{"formula": "InSCl", "sg": "P21/m, No. 11", "xc": "HSE06", "computed least direct gap [eV]": 2.97}